WC gives a hexagonal cadmium selenide(10-10) slab (3.8 Å film) (remark: doubtful: it includes the strain energy of another functional's geometry) a surface energy of 0.3 J/m2.

PBE predicts that an InGa2P2As(100) slab (Imm2) (4.0 Å film) has a surface energy of 0.5 J/m2.

PBEsol predicts that the (100) surface of HfZrSe4 (I-4m2) (5.3 Å film) has a surface energy of 0.3 J/m2.

r2SCAN predicts that the (100) surface of Ti8CN3 (Cmmm) (7.0 Å film) (remark: doubtful: it includes the strain energy of another functional's geometry) has a surface energy of 2.6 J/m2.

SevenNet-l3i5 (machine-learned potential) predicts that the (11-20) surface of PtNi2Cu2Al5 (P3m1) (4.0 Å film) has a surface energy of 1.3 J/m2.

PBEsol gives an ordered Hf0.5Ti0.5O2(001) slab (P2/c) (7.7 Å film) (remark: doubtful: it includes the strain energy of another functional's geometry) a surface energy of 1.3 J/m2.

MACE-MPA-0 (machine-learned potential) predicts that a Fe5PtNi4(110) slab (Pmmm) (4.2 Å film) has a surface energy of 1.8 J/m2.

r2SCAN+rVV10 predicts that a FeRu(001) slab (Fd-3m) (7.3 Å film) (remark: not the ground state; doubtful: it includes the strain energy of another functional's geometry) has a surface energy of 3.0 J/m2.

MACE-MPA-0 (machine-learned potential) predicts that a (111) slab of auricupride (AuCu3) (8.6 Å film) has a surface energy of 1.0 J/m2.

LDA gives the (100) surface of GaSb (I-4m2) (10.9 Å film) (remark: doubtful: it includes the strain energy of another functional's geometry) a surface energy of 0.6 J/m2.

PBE gives a Ta2BP(11-20) slab (R-3m) (10.0 Å film) (remark: doubtful: it includes the strain energy of another functional's geometry) a surface energy of 2.4 J/m2.

PET-MAD-S 1.6 (machine-learned potential) gives the (11-20) surface of AuCuSnBi (P3m1) (6.7 Å film) a surface energy of 0.7 J/m2.

SevenNet-0 (machine-learned potential) gives an ordered Ga0.5Al0.5As0.5Sb0.5(11-20) slab (R3m) (12.6 Å film) a surface energy of 0.4 J/m2.

PET-MAD-S 1.6 (machine-learned potential) predicts that an In2AlN3(100) slab (Cmc21) (5.1 Å film) has a surface energy of 1.7 J/m2.

PET-OMat-S (machine-learned potential) predicts that an ordered NiGe0.5Si0.5(010) slab (Pmn21) (5.2 Å film) has a surface energy of 1.5 J/m2.

SevenNet-l3i5 (machine-learned potential) gives the (001) surface of FeB4 (Pnnm) (9.0 Å film) a surface energy of 3.1 J/m2.